Computed values

Crystal  Space group  System  Theory  Remark  Result
Si(CH₃)₃(ads) on Ir(111)  -  -  rev-vdW-DF2  -  shortest bond from adsorbate Si to surface Ir 2.44 Å; C-Si bond length within the adsorbate 1.89 Å
SiC  #186  S on C's site at the Si core of the basal 30° Shockley partial, 4H polytype, Burgers vector 1/3⟨1-100⟩, line along ⟨11-20⟩, glide plane (0001), core structure: glide set, with its core atoms paired along the line, one defect per 12.3 Å of line  r2SCAN  this method missed its lab check in Si  binding energy to the dislocation (positive if they attract, Fermi level 0.44 eV above the valence band) 0.83 eV; binding energy to the dislocation (positive if they attract, Fermi level 2.44 eV above the valence band) 1.03 eV
the 180° domain wall on (10-10) in wurtzite Zn0.500Mg0.500O  -  the zigzag inversion boundary IDB*, one random arrangement of 216 sites  r²SCAN+rVV10  not checked against measurements  wall energy 160 mJ/m²; mean barrier for the wall to move one step, held flat 208 mJ/m²
amorphous InGaZnO4 (cooled at 3 K/ps)  -  O atom (neighbours Ga at 1.84 Å (which has 5 O), Zn at 2.01 Å (4 O), In at 2.13 Å (6 O), In at 2.30 Å (5 O); 3.32 Å from the defect) at an O vacancy holding one H (charge -1; as H on metal; the missing O was bonded to 2 In and 1 Ga; nearest metals Ga at 1.7 Å, In at 1.8 Å, In at 2.2 Å, Ga at 3.3 Å and Zn at 3.5 Å)  HSE06 on r²SCAN geometries  such values missed their lab check; a learned potential made the glass; it may ionize in a larger cell; metals trap two of the electrons, and in HSE06 such forms are almost never as stable as charge +1  quadrupole coupling C_Q of ¹⁷O -3.12 MHz; field-gradient asymmetry η 0.37
monoclinic HfO₂  -  hafnium-site titanium neighboring a vacancy on the oxygen sublattice, charge -1, spin 1/2, on the O site with 3 Hf at a mean 2.08 Å, about C1 symmetry, nucleus: Hf with 6 O at 2.03 to 2.28 Å, 3.79 Å from the atom with the most spin  r²SCAN on HSE06 geometries  hardly checked against measurements for such a metal; the isotropic part lacks core polarization  isotropic ¹⁷⁷Hf hyperfine coupling a -93.9 MHz; axial ¹⁷⁷Hf hyperfine coupling b (A∥ = a + 2b) -3.76 MHz
Cu(111) with an adatom  -  reaction CuCl* + PMe3(g) → CuCl(PMe3)* at the added Cu atom (originally bonded to 3 Cu), 1.37 nm² cell  rev-vdW-DF2//r²SCAN+rVV10  not checked against measurements  reaction energy of the ligand's uptake -1.69 eV
H + Zr system (two neutral atoms in free space)  -  lowest-lying state found, central collision (b = 0), energy in the centre-of-mass frame  scalar-relativistic r²SCAN  not checked against measurements  distance of closest approach (at 300 eV) 0.3302 Å; distance of closest approach (at 1000 eV) 0.181 Å; distance of closest approach (at 3000 eV) 0.0960 Å
fluorine incorporated in place of oxygen in an amorphous In-Ga-O network (In-to-Ga ratio of 1 to 2)  -  averaged over sites, Fermi level at EC, chemical potentials from ½F₂ and ½O₂  HSE06  a learned potential made the glass; not checked against measurements; some sites trap no further electrons; some of its traps are shallow in r2SCAN, and may ionise in a larger cell  formation energy (charge -1) 0.55 eV
Rh  #225  free-standing 0.67 nm thick (110) film, 5-layer slab  r2SCAN  magnetic here, unlike the bulk, perhaps spuriously; functionals differ widely on its moments  density of states at the Fermi level 1.24 states/(eV atom)
electron-impact ion-pair formation from gas-phase NbOBr₂ giving NbOBr⁺ and Br⁻  -  -  ωB97M-V//ωB97X-D3(BJ)  not checked against measurements  thermochemical threshold energy at 0 K 8.66 eV
Cu₂O(100) slab with 5.6 bridge-bonded OH per nm² (native Cu oxide model)  -  reaction [C2H5O]* + Ru(EtCp)2 → EtCp* + [C2H5O]Ru(EtCp) (Ru(EtCp)2 = bis(ethylcyclopentadienyl)ruthenium) at a full inhibitor layer of ethanol (bound by EtOH + OH* → C2H5O* + H2O; 5.6 per nm²), supercell area of 1.43 nm²  rev-vdW-DF2//r²SCAN+rVV10  not checked against measurements; from a constrained structure, not a true saddle  transition-state energy (relative to the separated reactants) 5.38 eV; activation barrier (from the adsorbed state) 5.87 eV
amorphous multicomponent oxide with In, Ga and Zn cations in a mole ratio of 5:1:6  -  O atom (neighbours Zn at 2.03 Å (which has 4 O), In at 2.10 Å (5 O), In at 2.11 Å (6 O), In at 2.17 Å (6 O); 3.94 Å from the defect) at an O vacancy holding one H (charge -1; as H on metal; the missing O was bonded to 1 In and 3 Zn; nearest metals Zn at 1.6 Å, Zn at 1.8 Å, In at 2.0 Å, Zn at 2.2 Å and Zn at 3.1 Å)  r2SCAN  such values missed their lab check; a learned potential made the glass; it may ionize in a larger cell; metals trap two of the electrons, and in HSE06 such forms are almost never as stable as charge +1  quadrupole coupling C_Q of ¹⁷O 3.66 MHz; field-gradient asymmetry η 0.51
the reaction HF* + O* → OH* + F* on Ru(0001)  -  -  RPBE//rev-vdW-DF2  not checked against measurements  reaction energy (each species adsorbed separately) 0.10 eV
adsorbate-free W (110) facet  -  N atom (in C8H22MoN4; bonded to 2 C and Mo) of reacted Mo(NMe2)4 (split into C8H22MoN4 (on W) and 2 × H (on W)), adsorbate coverage of 0.88 per nm²  RPBE ΔSCF on r²SCAN+rVV10 geometries  not checked against measurements; other products may be lower; a charge-transfer final state, so the main line may lie higher  core-level N 1s binding-energy shift (relative to N bonded to 2 C and Mo in gaseous Mo(NMe2)4, after adding the adsorbate-free surface's work function) -1.09 eV
single Ru adatom on the Mo(110) surface alloy with 25 at.% Ta in the outermost layer  -  -  RPBE  not checked against measurements; the added element's arrangement is assumed  hopping diffusion barrier in the easiest direction 0.821 eV
wurtzite AlN  -  tungsten in an interstitial position  HSE06  a lower state may be missing; this method missed its lab check on levels  emission width at 300 K (hole capture at charge +1) 0.57 eV